Calculated properties

crystal  system  method  remark  result
HfO2/SiO2 on Si(001)  O atom (bonded to 1 Si at 1.57 Å and 1 Hf at 1.99 Å with an angle of 127°; 2.5 Å from the defect's centre; 0.3 Å into the amorphous HfO2 from the SiO2/HfO2 interface nearest the channel's upper face) at an O vacancy (charge 0; 2.7 Å into the amorphous HfO2 from the SiO2/HfO2 interface nearest the channel's upper face) in a stack  PBEsol ΔSCF on HSE06 geometries  atoms' shifts narrowly missed their lab check; one small model of the interface; a final state kept from drawing electrons into an empty level  core-level O 1s binding-energy shift (relative to the same atom without the defect) 0.07 eV; initial-state part of the O 1s shift (relative to the same atom without the defect) 0.24 eV; final-state (screening) part of the O 1s shift (relative to the same atom without the defect) -0.17 eV
amorphous In-Ga-Zn oxide (In:Ga:Zn = 3:2:1)  O atom (neighbours In at 2.08 Å (which has 5 O), In at 2.16 Å (5 O), In at 2.34 Å (6 O); 2.19 Å from the defect) at an O vacancy holding two H (charge 0; as two H on metals; the missing O was bonded to 2 In, 1 Ga and 1 Zn; nearest metals Zn at 1.7 Å, Ga at 2.0 Å, In at 2.8 Å, In at 2.8 Å and In at 3.2 Å)  LAK ΔSCF on r2SCAN geometries  not checked against measurements; a learned potential made the glass; includes a lasting rearrangement of the glass  core-level O 1s binding-energy shift (relative to its element's mean in the defect-free film) 0.13 eV
Si₄O₅N₂-covered Si(001)  O atom (bonded to 2 Si at 1.62 to 1.63 Å with an angle of 151°; 2.3 Å from the defect's centre; 0.3 Å into the amorphous Si4O5N2 from the interface) at interstitial H (charge +1; 1.3 Å into the Si from the interface) in a stack  HSE06 ΔSCF  atoms' shifts narrowly missed their lab check; one small model of the interface  core-level O 1s binding-energy shift (relative to the same atom without the defect) 0.74 eV
adsorbate-free Cu (111) facet  O atom (bonded to C and Si; one of 3 alike) of intact adsorbed Si(OEt)4, adsorbate coverage of 0.67 per nm²  r2SCAN ΔSCF on r2SCAN+rVV10 geometries  not checked against measurements  core-level O 1s binding-energy shift (relative to O bonded to C and Si in gaseous Si(OEt)4, after adding the adsorbate-free surface's work function) -0.01 eV; initial-state part of the O 1s shift (relative to O bonded to C and Si in gaseous Si(OEt)4, after adding the adsorbate-free surface's work function) 2.11 eV; final-state (screening) part of the O 1s shift (relative to O bonded to C and Si in gaseous Si(OEt)4, after adding the adsorbate-free surface's work function) -2.12 eV
amorphous InGaO_x (In/Ga = 2/1)  O atom (neighbours Ga at 1.89 Å (which has 4 O), Ga at 1.95 Å (5 O), In at 2.11 Å (6 O)), defect-free, melt-quenched sample 8  HSE06 ΔSCF on r2SCAN geometries  not checked against measurements; a learned potential made the glass  core-level O 1s binding-energy shift (relative to its element's mean in the defect-free film) 0.40 eV
amorphous Al2O3 on amorphous InGaZn4O7  O atom (bonded to 3 Zn at 1.96 to 2.07 Å and 1 In at 2.15 Å; 2.7 Å from the defect's centre; 2.8 Å into the amorphous InGaZn4O7 from the interface) at an O vacancy (charge 0; 2.2 Å into the amorphous InGaZn4O7 from the interface) in a stack  PBEsol ΔSCF on HSE06 geometries  atoms' shifts narrowly missed their lab check; one small model of the interface  core-level O 1s binding-energy shift (relative to the mean line inside the amorphous InGaZn4O7 without the defect) -0.39 eV; initial-state part of the O 1s shift (relative to the mean line inside the amorphous InGaZn4O7 without the defect) -0.34 eV; final-state (screening) part of the O 1s shift (relative to the mean line inside the amorphous InGaZn4O7 without the defect) -0.05 eV
a-Al₂O₃-coated a-In₃GaZn₂O₈  O atom (bonded to 1 Zn at 1.95 Å and 3 In at 2.17 to 2.24 Å; 2.7 Å from the defect's centre; 5.6 Å into the amorphous In3GaZn2O8 from the interface) at an O vacancy with added N (charge -1; 6.8 Å into the amorphous In3GaZn2O8 from the interface) in a stack  r2SCAN ΔSCF on HSE06 geometries  atoms' shifts narrowly missed their lab check; one small model of the interface; includes a wider rearrangement of the stack  core-level O 1s binding-energy shift (relative to the mean line inside the amorphous In3GaZn2O8 without the defect) -0.68 eV
amorphous InZnO_x (In/Zn = 5/1)  O atom (of a hydroxyl; neighbours Zn at 2.18 Å (which has 5 O), In at 2.27 Å (6 O), In at 2.37 Å (6 O); H at 0.970 Å; 0.97 Å from the defect) at interstitial H (charge -1; as a hydroxyl; nearest metals In at 2.4 Å, Zn at 2.5 Å, In at 2.7 Å, In at 2.9 Å and In at 2.9 Å)  LAK ΔSCF on r2SCAN geometries  a learned potential made the glass; it may ionize in a larger cell; metals trap two of the electrons, and in HSE06 such forms are almost never as stable as charge +1; without the cell's charged background, about 0.2 eV higher per unit of positive charge  core-level O 1s binding-energy shift (relative to its element's mean in the defect-free film) 1.44 eV
amorphous InZnO_x (In/Zn = 2/1)  O atom (neighbours In at 2.15 Å (which has 6 O), In at 2.16 Å (5 O), In at 2.22 Å (6 O), Zn at 2.39 Å (5 O)), defect-free, melt-quenched sample 5  LAK ΔSCF on r2SCAN geometries  not checked against measurements; a learned potential made the glass  core-level O 1s binding-energy shift (relative to its element's mean in the defect-free film) -0.45 eV
a-Ta₂O₅ with OH coverage of 4.7 nm⁻²  O atom (in C6H15O3Ti; bonded to H and Ti; accepting an H bond from O, donating an H bond to O) of the adsorbed product of the step O-Ti(OiPr)3* + H2O → O-Ti(OH)(OiPr)2* + iPrOH (earlier: Ti(OiPr)4 binds at O-H and loses OiPr as iPrOH), adsorbate coverage of 0.79 per nm²  PBEsol ΔSCF on r2SCAN+rVV10 geometries  not checked against measurements; one small patch, and a learned potential made the glass; the surface is metastable, as it has a lower form; the product may have lower forms  core-level O 1s binding-energy shift (relative to O bonded to 2 H in gaseous H2O) -4.50 eV
hexagonal La₂O₃  (Si_La + Sr_La) complex, charge -2, atom: O with 1 Si at 1.71 Å, 2 La at 2.50 to 2.57 Å and 1 Sr at 2.75 Å, 1.7 Å from the defect  PBEsol ΔSCF on r2SCAN geometries  such values missed their lab check  core-level O 1s binding-energy shift (relative to the same site in the perfect crystal) 0.40 eV; core-level O 1s binding-energy shift (relative to the mean over O's sites in the perfect crystal) 0.53 eV
a-ZrO₂-coated a-Al₂O₃  O atom (bonded to 4 Zr at 2.04 to 2.30 Å; 2.4 Å from the defect's centre; 6.0 Å into the amorphous ZrO2 from the other interface) at an O vacancy (charge +1; spin moment 1 μB; 5.7 Å into the amorphous ZrO2 from the interface) in a stack  HSE06 ΔSCF  atoms' shifts narrowly missed their lab check; one small model of the interface; the mean of any spin-split line  core-level O 1s binding-energy shift (relative to the mean line inside the amorphous ZrO2 without the defect) 0.92 eV